According to transition-state theory with Eckart tunneling on ωB97M-V//ωB97X-D3(BJ), the ligand redistribution In(C2H5)F2(g) + Zn(C2H5)2(g) → In(C2H5)2F(g) + Zn(C2H5)F(g) (remark: not checked against measurements; overstated, as the saddle lies below the reactants; the pair may be trapped as a complex) has a log10 of the fraction of collisions leading to reaction at 100 °C (high-pressure limit) of -0.2, a log10 of the fraction of collisions leading to reaction at 200 °C (high-pressure limit) of -1.2, a log10 of the fraction of collisions leading to reaction at 300 °C (high-pressure limit) of -2.2 and a log10 of the fraction of collisions leading to reaction at 400 °C (high-pressure limit) of -2.9.